Computed values

Task: estimate the HSE06 result for Au substituting for Hg in Mg2CdHgSe4 (space group I-42m) (1 in 4) (remark: doubtful).
Answer: net spin moment of the cell 1 μB

Q: What does HSE06 give for the point defect Zn$_{\mathrm{Fe}}$ in rhombohedral Fe1 La2 Li1 O6 (space group R-3, No. 148) (1 of 4 replaced) (remark: not the ground state)?
A: The net spin moment of the cell is 12 μB and the largest spin moment on one atom is 2.711 μB.

Task: estimate the LDA result for the point defect S$_{\mathrm{O}}$ in tetragonal Cl5 Cs2 Mo1 O1 (space group I4mm, No. 107) (1 of 4 replaced).
Answer: net spin moment of the cell 4 μB and largest spin moment on one atom 0.860 μB

Q: What does mBEEF give for Ir substituting for Ru in SrRu2O6 (space group P-31m) (1 in 6)?
A: The net spin moment of the cell is 1 μB and the largest spin moment on one atom is 1.793 μB.

Q: What does r2SCAN+D3(BJ)-ATM give for the point defect P$_{\mathrm{O}}$ in tetragonal Cd1 Na2 O4 Ti1 (space group I-4, No. 82) (1 of 16 replaced)?
A: The net spin moment of the cell is 1 μB and the largest spin moment on one atom is 0.486 μB.

Task: estimate the PBEsol result for N substituting for O in Cs3AuO (space group P63/mmc) (1 in 6).
Answer: net spin moment of the cell 0.998 μB and largest spin moment on one atom 0.624 μB

Task: estimate the MS1 result for the point defect Na$_{\mathrm{Li}}$ in monoclinic K2 Li2 O4 Rh1 (space group C2/m, No. 12) (with 25% sodium).
Answer: net spin moment of the cell 2 μB and largest spin moment on one atom 0.620 μB

Task: estimate the PBEsol result for the point defect V$_{\mathrm{Al}}^{×}$ (site 1 of 3) in monoclinic Al3 Ga1 In4 P8 (space group Pm, No. 6) (periodic cell with 32 atoms) (remark: doubtful).
Answer: net spin moment of the cell 0.483 μB and largest spin moment on one atom 0.068 μB

Q: What does PBEsol give for the point defect Ni$_{\mathrm{Fe}}$ in tetragonal Cu1 Fe2 Hf3 (space group P4/mmm, No. 123) (1 of 8 replaced) (remark: doubtful)?
A: The net spin moment of the cell is 0.292 μB and the largest spin moment on one atom is 0.258 μB.

Q: What does r2SCAN give for the point defect V$_{\mathrm{In}}^{×}$ in monoclinic In2 Li2 S1 Te3 (space group C2, No. 5) (periodic cell with 32 atoms)?
A: The net spin moment of the cell is 1 μB and the largest spin moment on one atom is 0.297 μB.

Q: What does r2SCAN give for the point defect Ge$_{\mathrm{Al}}$ in chalcopyrite AgAlSe$_2$ (1 of 10 replaced)?
A: The net spin moment of the cell is 1 μB and the largest spin moment on one atom is 0.153 μB.

Q: What does PBEsol give for Bi substituting for Si in Ca2GeSiN4 (space group I-4) (1 in 4)?
A: The net spin moment of the cell is 0.963 μB and the largest spin moment on one atom is 0.139 μB.